DFT-HSE06 predicts that a vacant Al site near the interface of Si3N4 on both polar faces of Al0.25Ga0.75N (3.9 Å into the Al0.25Ga0.75N from interface 2 (N-face (000-1) Al0.25Ga0.75N against Si3N4), site bonded to 4 N) (remark: one site in one model; shallow levels aren't counted; a nearby site is lower; a lower state of another sort isn't counted; the defect moves or rebonds away from this site) has a lowest-energy charge state with the Fermi level at the Al0.25Ga0.75N valence band edge of 3 e and a charge state with the lowest formation energy for EF at the CBM of Al0.25Ga0.75N of -3 e.
DFT-r2SCAN gives a near-interface V_O–H defect in the Al2O3/Al0.25Ga0.75N(0001) stack (amorphous Al2O3 on Al0.25Ga0.75N(0001) (Ga face), interface no. 1, 0.8 Å from the interface into the Al2O3) (remark: one site in one model; shallow levels aren't counted; the passivant doesn't stay bonded at the defect; a nearby site is lower; a lower state of another sort isn't counted) a lowest-energy charge state with the Fermi level at the Al0.25Ga0.75N valence band edge of 3 e and a charge state with the lowest formation energy for EF at the CBM of Al0.25Ga0.75N of 1 e.